First-principles data

F on O's site in amorphous In-Ga-Zn oxide (In:Ga:Zn = 1:3:2) (at an O site originally bonded to Ga at 1.85 Å, Ga at 1.87 Å, Ga at 1.89 Å) was studied in DD-PBE0 (remark: a learned potential made the glass; not checked against measurements; one site in one model), where its reaction energy of filling the O vacancy (negative if favourable) (from ½F2, charge 0 when empty and +1 when filled, Fermi level at the conduction band minimum) equals -3.29 eV and its reaction energy of filling the O vacancy (negative if favourable) (from ½F2, charge +2 when empty and +1 when filled, Fermi level at the conduction band minimum) equals -3.89 eV.

Within HISS, Cl_O in amorphous Ga-Zn oxide (Ga:Zn = 1:5) (mean over sites) (remark: a learned potential made the glass; not checked against measurements) is found to have a reaction energy of filling the O vacancy (negative if favourable) (from ½Cl2, charge 0 when empty and +1 when filled, Fermi level at the conduction band minimum) of -1.76 eV.